DFT results

(010)-oriented ordered Ta0.5Nb0.5As2 surface (Cm), film 10.1 angstroms in thickness | r2SCAN+rVV10 (remark: doubtful: it includes the strain energy of another functional's geometry) | γ_surf: 1.92 J/m^2
(110)-oriented rock-salt TlBr surface, film 9.3 angstroms in thickness | PBEsol | γ_surf: 0.15 J/m^2
(001)-oriented Al4GeO8 surface (C2/m), film 22.7 angstroms in thickness | PBE (remark: doubtful: it includes the strain energy of another functional's geometry) | γ_surf: 1.41 J/m^2
(100)-oriented Mg3Zn2HgO6 surface (C2), film 4.9 angstroms in thickness | PBE+U+D3(BJ) | γ_surf: 1.35 J/m^2
MgIn2TiN4 (P-6m2), (11-20) surface, 5.3 Å film | PBE (remark: doubtful: it includes the strain energy of another functional's geometry) | γ_surf: 1.36 J/m^2
(110)-oriented zinc-blende AlN surface, film 7.8 angstroms in thickness | RPBE | γ_surf: 2.04 J/m^2
(100)-oriented GaAl2As3 surface (Imm2), film 6.1 angstroms in thickness | PBE+D3(BJ) (remark: doubtful: it includes the strain energy of another functional's geometry) | γ_surf: 0.94 J/m^2
(110)-oriented rock-salt ScN surface, film 16.0 angstroms in thickness | PET-OMAD-S (machine-learned potential) | γ_surf: 2.89 J/m^2